{"formula": "Sn4Ge4SeTe7", "sg": "Cm, no. 8", "case": "(100) in-plane biaxial strain of -2.25%", "xc": "DFT (r2SCAN)", "atomic volume [A^3/atom]": 29.9}
{"formula": "AlBAs2", "sg": "P-6m2, no. 187", "xc": "DFT (LDA)", "atomic volume [A^3/atom]": 21.1}